| formula | space group | case | theory | result |
|---|---|---|---|---|
| La4P3S | Cmmm, orthorhombic | - | r2SCAN+rVV10 | volumetric mass density 5.22 g/cm3; energy relative to competing phases 2 meV atom⁻¹; E_coh 5.86 eV/atom; Fermi-level density of states 0.24 per eV per atom |
| ScInS3 | I4_1/amd, tetragonal | temperature: 300 | Boltzmann equation in PET-MAD, on a structure that the potential relaxed and DFT didn't | average lattice thermal conductivity at 300 K from the Boltzmann transport equation with a machine-learned potential 3.71 W/m-K; MLIP-BTE lattice thermal conductivity κL in the best-conducting direction at 300 K 3.82 W/m-K; lowest directional lattice thermal conductivity at 300 K from the Boltzmann transport equation with a machine-learning interatomic potential 3.50 W/m-K; highest-to-lowest directional ratio of lattice thermal conductivity κl at 300 K obtained by solving the BTE with a machine learning potential (MLP) 1.09; average isotopically pure lattice thermal conductivity at 300 K (BTE, machine-learning potential) 3.72 W/m-K; average phonon linewidth as a percentage of frequency at 300 K from a BTE calculation with a machine learning potential (MLP) 1.87 % |
| Sc2AlSi2 | P4/mbm, tetragonal | - | r2SCAN, from the optical spectrum | Drude plasma frequency 3.36 eV |
| NaMnAsO4 | Pnma | - | r2SCAN+U | volumetric mass density 4.03 g/cm3; energy relative to competing phases -38 meV atom⁻¹ |
| Co4Ni3(10-17) surface | R-3m, rhombohedral | - | r2SCAN+rVV10 | γ_surf 2.60 J/m^2 |
| K4BeAs2 | R-3m | - | HSE06+D3 | magnetization M 0.00 μB per atom |
| Cs2Te3 | Cmc2_1, orthorhombic | - | HSEsol | magnetization M 0.00 μB per atom |
| Ti5Ir | Cmmm, orthorhombic | - | r2SCAN+D4 | shear modulus 53 GPa; modulus of elasticity 140 GPa |